Cu16Cd8GeSi8Te7S24 (#8) by r2SCANh → density 4.79 g/cm³, energy above competing phases 80 meV/atom
Rh2ZnTe (Fm-3m) by r²SCAN → density 10.63 g/cm³, energy above competing phases 285 meV/atom, cohesive energy 3.79 eV/atom, states at Fermi level 0.90 per eV per atom
Zr4N5H (#79) by r²SCAN → density 6.11 g/cm³, energy above competing phases 19 meV/atom, cohesive energy 6.56 eV/atom, states at Fermi level 0.18 per eV per atom
Zn2V3AsO12 (#1) by r²SCAN → density 4.48 g/cm³, cohesive energy 5.07 eV/atom
CuSi2P3 (#44) by r²SCAN → density 3.30 g/cm³, energy above competing phases 5 meV/atom, cohesive energy 4.17 eV/atom
Ca2IrCu (#160) by r2SCAN+rVV10 → density 5.23 g/cm³, energy above competing phases 118 meV/atom, cohesive energy 4.21 eV/atom, states at Fermi level 0.45 per eV per atom
Sr2Mg2As2S (R-3m) by r2SCAN+rVV10 → density 3.78 g/cm³, energy above competing phases 5 meV/atom, cohesive energy 3.92 eV/atom
Mn2Fe3GeSi2 (#63) by r²SCAN → density 6.85 g/cm³, energy above competing phases 41 meV/atom, cohesive energy 4.44 eV/atom, states at Fermi level 0.42 per eV per atom
CsLaRh4Si4 (#123) by r²SCAN → density 6.26 g/cm³, energy above competing phases 60 meV/atom, cohesive energy 5.35 eV/atom, states at Fermi level 0.52 per eV per atom
IrPTe (P213) by r2SCAN+rVV10 → density 10.54 g/cm³, cohesive energy 5.14 eV/atom
NiIn4Nb5O20 (#13) by r²SCAN → density 6.10 g/cm³, energy above competing phases 37 meV/atom, cohesive energy 5.84 eV/atom
Ge31ReTe8Se24 (#160) by r2SCAN+rVV10 → density 5.74 g/cm³, energy above competing phases 120 meV/atom, cohesive energy 3.50 eV/atom, states at Fermi level 0.02 per eV per atom
AgMgBeAlTe4 (#156) by r2SCAN+rVV10 → density 5.10 g/cm³, energy above competing phases 174 meV/atom, cohesive energy 3.23 eV/atom
SrN2 (#139) by r2SCAN+rVV10 → density 4.21 g/cm³, energy above competing phases -204 meV/atom, cohesive energy 4.58 eV/atom, states at Fermi level 0.06 per eV per atom
KAuIn3Pb (Cmcm) by r²SCAN → density 8.07 g/cm³, energy above competing phases 35 meV/atom, cohesive energy 2.66 eV/atom, states at Fermi level 0.32 per eV per atom
CsSrRu2Rh2Ge2As2 (P-4m2) by r²SCAN → density 7.02 g/cm³, energy above competing phases 11 meV/atom, cohesive energy 4.63 eV/atom, states at Fermi level 0.35 per eV per atom